Calculated properties

formula  functional  result
oxygen on a monolayer of Co on Ru on Os(0001) at -4% strain  r²SCAN (our DFT code, four layers)  O adsorption energy at 1/4 ML -3.11 eV; O adsorption energy from 1/4 to 1/2 ML -2.59 eV; change in work function at 1/4 ML 0.51 eV; upright O vibration at 1/4 ML 415 cm⁻¹
P in a void of the film (site 1, with 1 Ti, 3 Ge and 3 Si as neighbours) at a contact of amorphous Ti0.50(Si,Ge)0.50 on Si0.5Ge0.5, wide sample 3  r²SCAN (VASP, unrelaxed)  segregation energy from the bulk 1.82 eV; shift of the electron barrier -0.058 eV
chemisorbed oxygen on Mo(110)  r²SCAN (VASP, four layers)  O adsorption energy at 1/4 ML -4.44 eV; O adsorption energy from 1/4 to 1/2 ML -4.14 eV; O adsorption energy from 1/2 to 1 ML -3.58 eV; change in work function at 1/4 ML -0.016 eV; upright O vibration at 1/4 ML 488 cm⁻¹
O–Si⁴⁺–P migration path for lithium in a-SiO₂ (P in place of one O, sample E, site 37, θ(Si–O–Si) = 121° and 139°)  PET-MAD (a learned potential)  energy change in the hop 0.428 eV; migration barrier 0.676 eV
Si jump around site 22 (Si-O-Si bond angles of 148° and 130°) along O-Si⁴⁺-O in Si(001)/SiO₂ interface model A  PET-MAD (a learned potential)  formation energy relative to the atom in crystalline Si 3.72 eV; energy change in the hop 0.288 eV
phosphorus diffusion via the Si¹⁺-O-Sn route with tin substituted for Si⁴⁺ in model A of the Si(110)/SiO₂ interface (across path 34, Si-O-Si bond angle 164°) at a strain of +0.7%  PET-MAD (a learned potential)  formation energy relative to the atom in crystalline Si 2.88 eV; energy change in the hop -0.433 eV
O₂ on an adsorbate-free gold monolayer supported on tantalum (110) at a strain of +8%  BEEF-vdW (Quantum ESPRESSO)  O2 dissociation barrier 0.28 eV; O2 dissociative adsorption energy -3.44 eV; work function before O2 arrives 4.43 eV
O/Ru(0001) at +2% strain after exposure to 30 L of O₂ at 400 K  kinetic Monte Carlo on the mean of r²SCAN and BEEF-vdW  oxygen coverage 0.67 ML
As migrating along the Si⁰–Si³⁺–O path at the Si(111)/SiO₂ interface (model A, entry 13, Si–Si distance 2.34 Å, Si–O–Si angle 133°) under -8.5% strain  PET-MAD (a learned potential)  formation energy relative to the atom in crystalline Si 2.60 eV; energy change in the hop 2.76 eV
oxygen on Sc(0001)  r²SCAN (VASP, four layers)  O adsorption energy at 1/4 ML -6.77 eV; O adsorption energy from 1/4 to 1/2 ML -6.71 eV; O adsorption energy from 1/2 to 1 ML -6.64 eV; change in work function at 1/4 ML -0.03 eV
-2%-strained platinum (111) surface with adsorbed O atoms  r²SCAN (our DFT code, four layers)  O adsorption energy at 1/4 ML -1.01 eV; O adsorption energy from 1/4 to 1/2 ML -0.554 eV
a-Ti₀.₅₀Si₀.₅₀/Si interface model 1 with In_Si in plane 3 (site 2, 4 Si in the first shell)  r²SCAN (VASP, relaxed)  segregation energy from the bulk -0.411 eV; shift of the electron barrier 0.373 eV; volume added by the dopant 5.67 Å³
oxygen chemisorbed on a one-atom-thick aluminum overlayer on the (110) face of molybdenum  PET-MAD (a learned potential)  O adsorption energy at 1/4 ML -5.43 eV; O adsorption energy from 1/4 to 1/2 ML -5.24 eV; O adsorption energy from 1/2 to 1 ML -6.11 eV; upright O vibration at 1/4 ML 353 cm⁻¹
ruthenium (10-12) grain boundary co-doped with carbon (interstitial site 3) and sulfur (tight substitutional site)  LDA (SIESTA, unrelaxed, basis: double-ζ polarised, transmission mesh ang: 100)  specific resistance 0.7101 fΩ m²
B for Si in the film (site 2, with 4 Ti and 4 Si as neighbours) at a contact of amorphous Ti0.50Si0.50 on Si, sample 3  HSE06+SOC  segregation energy from the bulk -0.489 eV; shift of the electron barrier 0.0307 eV
a-SiO₂ (model C, ε = +2.0%) with O hopping via Ge-SiH₂-Si⁴⁺ across site 48 (Ge substituting for Si⁴⁺, SiH₂ for O, θ(Si-O-Si) = 166°)  HSE06  formation energy relative to the atom in crystalline Si -0.0335 eV; energy change in the hop -0.680 eV
As for Si in plane 5 (site 1, with 1 Ge and 3 Si as neighbours) at a contact of amorphous Ti0.33(Si,Ge)0.67 on Si0.5Ge0.5, sample 4  a tunnelling model on r²SCAN (our DFT code, unrelaxed)  log10 of the contact resistivity in Ω cm² -9.55
Sb for Si in plane 4 (site 1, with 1 Ge and 3 Si as neighbours) at a contact of amorphous Ti0.50(Si,Ge)0.50 on Si0.5Ge0.5, sample 21  r²SCAN (VASP, relaxed)  segregation energy from the bulk -0.432 eV; shift of the electron barrier -0.689 eV; volume added by the dopant 10.5 Å³
oxygen on a monolayer of W on Os on W(110) at -2% strain  PET-MAD (a learned potential)  O adsorption energy at 1/4 ML -5.89 eV; O adsorption energy from 1/4 to 1/2 ML -4.74 eV; O adsorption energy from 1/2 to 1 ML -4.59 eV; upright O vibration at 1/4 ML 521 cm⁻¹